Simulation summary

| Crystal | Symmetry | Case | Functional | Remark | Result |
|---|---|---|---|---|---|
| 3C-SiC | F-43m | Rh on Si's site, net spin 0 μB at charge +1 and 1 μB at charge 0 | DD-r2SCAN + one-dimensional multiphonon theory with HSE06 coupling | the carrier changes its orbital on the way; from an extrapolated curve; such values missed their lab check badly, and real capture can be far faster | electron capture cross-section σ$_n$ at 300 K via direct multiphonon emission, defect charge q = +1 before capture 1.3e-14 cm² |
| amorphous Ga-Zn oxide (Ga:Zn = 5:1) | - | Zn atom (with a share of the trapped electrons; neighbours O at 1.91, 1.99 and 2.16 Å; nearest metal Ga at 2.34 Å; 2.56 Å from the defect) at interstitial H (charge -1; as a hydroxyl; nearest metals Zn at 2.5 Å, Ga at 2.5 Å, Zn at 2.6 Å, Ga at 2.8 Å and Ga at 3.0 Å) | LAK ΔSCF on r2SCAN geometries | not checked against measurements; a learned potential made the glass; metals trap two of the electrons; without the cell's charged background, about 0.2 eV higher per unit of positive charge | Zn 2p XPS binding energy shift vs. the mean over Zn atoms in the defect-free film -0.74 eV |
| bare Co(0001) substrate | - | ordered monolayer of the carboxylic acid C7HF5O2 (R-COOH → RCOO* + ½ H2, R = pentafluorophenyl), coverage 3.81 molecules nm⁻², 2 per surface cell | r2SCAN+rVV10 on rev-vdW-DF2 geometries | not checked against measurements | energy change per molecule on reaction of the gas with the uncoated surface (negative if energy is released) -1.67 eV; work function of the unfunctionalized surface 5.11 eV |
| InGaZnO4 | P2/m | Ir on Ga's site, Ga and Zn ordered in rows, charge 0, spin 1, about Cs symmetry, nucleus: In with 6 O at 2.16 to 2.25 Å, 3.72 Å from the atom with the most spin | PBEsol on HSE06 geometries | - | ¹¹⁵In nuclear quadrupole coupling constant 201 MHz; spin-up minus spin-down electron count in the atom's Voronoi cell 0.001 electrons |
| bare bixbyite In2O3(111) | - | Cl atom (in Cl4Ta; bonded to Ta, and to In of the surface; Cl-Ta 2.55 Å, Cl-surface In 2.51 Å) of reacted TaCl5 (split into Cl4Ta (on In and O) and Cl (on In)), coverage 0.56 per nm² | r2SCAN+rVV10 | other products may be lower | vertical position with respect to the top non-H surface atom prior to adsorption 1.2 Å |
| antipolar orthorhombic (Pbca) ZrO2 with Zn on 6.25% of the cation sites and W on 6.25% of the cation sites | - | stress-free, one quasi-random Zr28Zn2W2O64 cell | r2SCAN+rVV10 | - | ECN(O) 3.3; mean bond length around O 2.124 Å |
| In-Zn-O in the amorphous phase (In:Zn at. ratio 1:5) | - | O atom (bonded to 4 Zn; 2.75 Å from the defect) at an O vacancy with one H 2.7 Å away (charge -1; as H on metal; the missing O was bonded to 4 Zn; the metals nearest to the vacant site are Zn at 1.6 Å, Zn at 1.7 Å, Zn at 1.7 Å, Zn at 2.8 Å and Zn at 3.1 Å) | r²SCAN | such values missed their lab check; a learned potential made the glass; metals trap two of the electrons, and in HSE06 such forms are almost never as stable as charge +1; the sign means little, as η is near 1 | ¹⁷O quadrupolar coupling constant C_Q 0.97 MHz; quadrupolar asymmetry 0.94 |
| bare Ru(0001) | - | reaction CCTBA → CO* + C11H10Co2O5* (dissociative adsorption), 1.01 nm² cell | r2SCAN+rVV10 | this method missed its lab check on barriers; no saddle was found | ΔE‡ (from the start of the path) 0.00 eV |
| amorphous In-Zn oxide (In:Zn = 1:3) | - | O atom (bonded to 2 In and 2 Zn; to 1 In and 2 Zn without the defect; 3.82 Å from the defect) at an O vacancy holding one H (charge -1; as H on metal; the missing O was bonded to 3 In and 1 Zn; nearest metals Zn at 1.8 Å, In at 1.9 Å, Zn at 2.0 Å, In at 2.8 Å and In at 3.7 Å) | HSE06 on r2SCAN geometries | such values missed their lab check; a learned potential made the glass; it may ionize in a larger cell; metals trap two of the electrons, and in HSE06 such forms are almost never as stable as charge +1; includes a lasting rearrangement of the glass | ¹⁷O quadrupolar coupling constant C_Q 1.80 MHz |
| α-cristobalite SiO$_2$(101) with 4.9 × 10¹⁴ F atoms per cm² | - | ligand transfer F* + BI3 → I* + BFI2, which hands I to a top Si atom (originally bonded to 3 O and 1 F), surface unit cell of 1.63 nm² | rev-vdW-DF2//r2SCAN+rVV10 | r2SCAN+rVV10 missed its lab check on barriers | E(TS) − E(adsorbed state) 1.39 eV; transition-state energy relative to the separated reactants 1.06 eV; barrier for the reverse step, starting from the adsorbed products 1.43 eV; E$_a$,overall (largest rise from any state to a later one, incl. desorption) 1.39 eV |
| TiN(111), with a full layer of NH in the places of the next N | - | F atom (bonded to Ti of the surface) of adsorbed atomic F, coverage 1.08 per nm² | r2SCAN on r2SCAN+rVV10 geometries | an idealized termination; a bond of the surface opens; the hole is probably overscreened in this small cell | net Bader charge of the core-ionized fluorine atom, core-hole charge included 0.01 e; Bader electrons gained by the adsorbate upon core-hole creation (overestimates the charge transfer) 0.31 |
| bare monoclinic HfO2(001) | - | F atom (bonded to W; one of 2 alike) of intact adsorbed WF6, coverage 0.95 per nm² | r2SCAN on r2SCAN+rVV10 geometries | the surface is metastable, as it has a lower form; at best metastable, as a reacted form is lower; a bond of the surface opens | Q$_{Bader}$ of F (ground state) -0.54 e; initial-state F 1s CLS range over like atoms (max − min) 0.05 eV |